Calculated properties

trigonal Cu$_{2}$Rh (space group P$\bar{3}$m1, No. 164), cobalt at the rhodium position (Co$_{Rh}$), substituted fraction x = 1/9
functional: DFT-r2SCAN
density of states within about 0.4 eV of the Fermi level: 0.646 states/eV per atom
spin polarisation near the Fermi level: -16.58 %
net spin moment of the cell: 3.964 μB
largest spin moment on one atom: 2.073 μB

monoclinic Co$_{2}$Cu$_{2}$NbTa (space group Cm, No. 8), neutral copper vacancy (V$_{Cu}$) (next to 1 Co and 5 Cu), 36-site supercell
functional: HSE12s
density of states within about 0.4 eV of the Fermi level: 0.726 states/eV per atom

rhombohedral Pd$_{4}$Ti$_{3}$ (space group R$\bar{3}$, No. 148), cobalt at the palladium position (Co$_{Pd}$) (8-fold site), substituted fraction x = 1/16
functional: r2SCAN+rVV10
density of states within about 0.4 eV of the Fermi level: 0.948 states/eV per atom

tetragonal CGe$_{4}$Si$_{4}$Sn (space group I$\bar{4}$m2, No. 119), neutral antisite silicon on the carbon sublattice (Si$_{C}$), 50-site supercell
functional: vdW-DF2
density of states within about 0.4 eV of the Fermi level: 0.153 states/eV per atom

1T-S$_{2}$Ta (space group P$\bar{3}$m1, No. 164)
functional: HSE06+D3(BJ)
density of states within about 0.4 eV of the Fermi level: 0.371 states/eV per atom

orthorhombic NTi$_{4}$ (space group Cmmm, No. 65), fluorine at the nitrogen position (F$_{N}$), substituted fraction x = 1/6
functional: DFT-HSE06
density of states within about 0.4 eV of the Fermi level: 0.427 states/eV per atom

trigonal Ge$_{2}$SiTi$_{6}$ (space group P31m, No. 157), neutral germanium vacancy (V$_{Ge}$), 54-site supercell
functional: DFT-HSE06
density of states within about 0.4 eV of the Fermi level: 0.484 states/eV per atom

rhombohedral Cl$_{6}$Li$_{2}$Os (space group R$\bar{3}$, No. 148), tantalum at the osmium position (Ta$_{Os}$), substituted fraction x = 1/4
functional: rVV10
density of states within about 0.4 eV of the Fermi level: 0.374 states/eV per atom
spin polarisation near the Fermi level: -81.50 %
net spin moment of the cell: 5 μB
largest spin moment on one atom: 1.102 μB

tetragonal AlHf$_{4}$Ni (space group I422, No. 97), neutral antisite hafnium on the nickel sublattice (Hf$_{Ni}$), 24-site supercell
functional: LAK
density of states within about 0.4 eV of the Fermi level: 0.891 states/eV per atom

cubic Cu$_{3}$MoSe$_{4}$ (space group P$\bar{4}$3m, No. 215), neutral antisite selenium on the molybdenum sublattice (Se$_{Mo}$), 32-site supercell
functional: r2SCAN+D3(BJ)
density of states within about 0.4 eV of the Fermi level: 0.626 states/eV per atom

monoclinic PtSe$_{4}$Te (space group C2/m, No. 12)
functional: optB88-vdW
density of states within about 0.4 eV of the Fermi level: 0.368 states/eV per atom

Zr2Ti3NbN6 (space group P3m1), Sn substituting for Zr (site 1 of 2), 1 in 8
functional: DFT-r2SCAN
density of states within about 0.4 eV of the Fermi level: 0.382 states/eV per atom

hexagonal Hf$_{3}$MnSn$_{2}$Zr$_{3}$ (space group P$\bar{6}$2m, No. 189), arsenic at the tin position (As$_{Sn}$), 25% As doping
functional: DFT-HSE06
density of states within about 0.4 eV of the Fermi level: 0.698 states/eV per atom

tetragonal Ba$_{2}$Ge$_{3}$NiPt$_{4}$ (space group P$\bar{4}$m2, No. 115), neutral platinum vacancy (V$_{Pt}$) (site 1 of 3), 30-site supercell
functional: DFT-HSE06
density of states within about 0.4 eV of the Fermi level: 0.545 states/eV per atom

tetragonal AgBiMg (space group P4/nmm, No. 129)
functional: DFT-HSE06
density of states within about 0.4 eV of the Fermi level: 0.150 states/eV per atom

cubic EuGePt (space group P2$_{1}$3, No. 198), strontium at the europium position (Sr$_{Eu}$), substituted fraction x = 1/8
functional: DFT-PBEsol
density of states within about 0.4 eV of the Fermi level: 2.368 states/eV per atom
spin polarisation near the Fermi level: 88.32 %
net spin moment of the cell: 48.31 μB
largest spin moment on one atom: 6.775 μB

orthorhombic Al$_{6}$CoNi$_{4}$Rh (space group Pmm2, No. 25), neutral nickel vacancy (V$_{Ni}$) (site 4 of 4), 24-site supercell
functional: DFT-HSE06
density of states within about 0.4 eV of the Fermi level: 0.237 states/eV per atom
spin polarisation near the Fermi level: 8.00 %
largest spin moment on one atom: 1.457 μB

tetragonal Ir$_{2}$MgMo (space group P4/mmm, No. 123), ruthenium at the iridium position (Ru$_{Ir}$), substituted fraction x = 1/16
functional: DFT-PBEsol
density of states within about 0.4 eV of the Fermi level: 0.624 states/eV per atom

triclinic MoS$_{3}$SeV (space group P1, No. 1), niobium at the molybdenum position (Nb$_{Mo}$) (next to 4 S and 2 Se), substituted fraction x = 1/4
functional: r2SCAN+D3(BJ)
density of states within about 0.4 eV of the Fermi level: 0.400 states/eV per atom
spin polarisation near the Fermi level: -26.25 %
net spin moment of the cell: 3.648 μB
largest spin moment on one atom: 0.934 μB

anti-NiAs-type NNb, yttrium at the niobium position (Y$_{Nb}$), substituted fraction x = 1/18
functional: DFT-HSE06
density of states within about 0.4 eV of the Fermi level: 0.215 states/eV per atom

orthorhombic CaCu$_{2}$O$_{3}$ (space group Pmmn, No. 59), potassium at the calcium position (K$_{Ca}$), substituted fraction x = 1/8
functional: DFT-PBEsol
density of states within about 0.4 eV of the Fermi level: 0.267 states/eV per atom

hexagonal Au$_{5}$La (space group P6/mmm, No. 191)
functional: SOGGA
density of states within about 0.4 eV of the Fermi level: 0.546 states/eV per atom

δ-Al$_{3}$Pd$_{2}$, beryllium at the palladium position (Be$_{Pd}$), substituted fraction x = 1/18
functional: DFT (LDA)
density of states within about 0.4 eV of the Fermi level: 0.234 states/eV per atom

cubic BiCuZn (space group F$\bar{4}$3m, No. 216), neutral copper vacancy (V$_{Cu}$), 24-site supercell
functional: DFT-r2SCAN
density of states within about 0.4 eV of the Fermi level: 0.318 states/eV per atom

tetragonal CuIr$_{2}$Zn$_{5}$ (space group I4/mmm, No. 139), ruthenium at the iridium position (Ru$_{Ir}$), substituted fraction x = 1/8
functional: vdW-DF-C09
density of states within about 0.4 eV of the Fermi level: 0.342 states/eV per atom

monoclinic Ag$_{2}$Au$_{4}$Cd$_{3}$ (space group C2/m, No. 12)
functional: DFT-r2SCAN
density of states within about 0.4 eV of the Fermi level: 0.300 states/eV per atom

orthorhombic CaMoO$_{3}$, antimony at the molybdenum position (Sb$_{Mo}$), substituted fraction x = 1/8
functional: DFT-r2SCAN
density of states within about 0.4 eV of the Fermi level: 0.431 states/eV per atom

monoclinic As$_{4}$La$_{3}$Pd$_{4}$Sr (space group C2/m, No. 12)
functional: DFT-PBEsol
density of states within about 0.4 eV of the Fermi level: 0.276 states/eV per atom
shear modulus (Hill average): 39.28 GPa
Young's modulus (Hill average): 103.5 GPa
highest zone-centre vibration of the computed cell: 228.6 cm⁻¹
energy of mixing from LaPdAs and SrPdAs in the P63/mmc structure: -11.98 meV/atom
Poisson's ratio (Hill average): 0.317

hexagonal Pb$_{4}$Th$_{5}$ (space group P6$_{3}$/mcm, No. 193), antimony at the lead position (Sb$_{Pb}$) (9-fold site), substituted fraction x = 1/16
functional: SCAN+rVV10
density of states within about 0.4 eV of the Fermi level: 0.753 states/eV per atom

TmC3O6H3 (space group R3m), S substituting for O (3-fold site), 16.7% S
functional: SOGGA
density of states within about 0.4 eV of the Fermi level: 0.469 states/eV per atom
spin polarisation near the Fermi level: -84.49 %
net spin moment of the cell: 2 μB
largest spin moment on one atom: 1.730 μB

rhombohedral C$_{5}$Si$_{2}$TiW$_{2}$ (space group R3m, No. 160)
functional: DFT-PBEsol
density of states within about 0.4 eV of the Fermi level: 0.399 states/eV per atom

Pt2PdAl (space group Fmmm), neutral Al-on-Pt antisite (12-fold site), 32-atom cell
functional: HSEsol
density of states within about 0.4 eV of the Fermi level: 0.345 states/eV per atom